DFT results

When gaseous SiCl3(NH3) (name: amminetrichlorosilicon) is calculated with ωB97M-V//ωB97X-D3(BJ), the Cl 3p share of the extra electron's orbital in the fragmented anion is 36 %, the Si 3s share of the extra electron's orbital in the fragmented anion is 32 %, the Si 3p share of the extra electron's orbital in the fragmented anion is 28 % and the root-mean-square radius of the extra electron's orbital in the fragmented anion is 2.0 Å. We ran ωB97M-V//ωB97X-D3(BJ) on gaseous NHCl2 (name: dichloroamine) and found that its Cl 3p share of the extra electron's orbital in the fragmented anion is 88 %, its N 2p share of the extra electron's orbital in the fragmented anion is 11 % and its root-mean-square radius of the extra electron's orbital in the fragmented anion is 1.7 Å. We ran ωB97M-V//ωB97X-D3(BJ) on gaseous AlCl3(OH2) (name: aquatrichloroaluminium) and found that its Cl 3p share of the extra electron's orbital in the fragmented anion is 66 %, its O 2p share of the extra electron's orbital in the fragmented anion is 33 % and its root-mean-square radius of the extra electron's orbital in the fragmented anion is 2.2 Å. When gaseous NFCl (name: chlorofluoronitrogen) is calculated with ωB97M-V//ωB97X-D3(BJ) (remark: a ground state's spin is unsure), the Cl 3p share of the extra electron's orbital in the fragmented anion is 96 % and the root-mean-square radius of the extra electron's orbital in the fragmented anion is 1.3 Å. We ran ωB97M-V//ωB97X-D3(BJ) on gaseous SnCl4(OMe2) (name: tetrachloro(dimethyl ether)tin) and found that its Cl 3p share of the extra electron's orbital in the fragmented anion is 48 %, its Sn 5s share of the extra electron's orbital in the fragmented anion is 36 %, its Sn 5p share of the extra electron's orbital in the fragmented anion is 10 % and its root-mean-square radius of the extra electron's orbital in the fragmented anion is 2.3 Å.